{"compound": "La₂Y₂O₄TeSe", "space_group": "#38", "method": "r²SCAN", "hole effective mass mh* harmonically averaged over directions [m0]": 0.587, "frequency of the highest optical mode at Γ in the computed cell [1/cm]": 576.1, "mixing enthalpy with respect to I4mm LaYO₂Te and I4mm LaYO₂Se [meV per atom]": 6.692}